gaseous SnMe3(NiPr2)⁻, doublet, anion of: (diisopropylamido)trimethyltin by ωB97X-D3(BJ) (remark: the ion is at best metastable) => Hirshfeld atomic charge of Sn 0.29 e, lowest net Hirshfeld charge of an individual CH₃ ligand -0.32 e, highest Hirshfeld charge on any one methyl ligand -0.25 e, ligand charge (Hirshfeld), diisopropylamido -0.48 e, Hirshfeld spin population on the Sn atom 0.45, lowest spin population on any one methyl ligand from Hirshfeld analysis 0.01